DFT results

We ran r²SCAN on HSE06 geometries on a nearest-neighbor v_Zn–In_Zn pair in wurtzite zinc oxide (charge +1, spin 1, about Cs symmetry, nucleus: Zn with 4 O at 1.93 to 2.02 Å, 2.02 Å from the atom with the most spin, mean of 2 alike) and found that its ⁶⁷Zn quadrupolar coupling constant C_Q is 11.6 MHz and its Voronoi spin population of the atom is 0.016 electrons.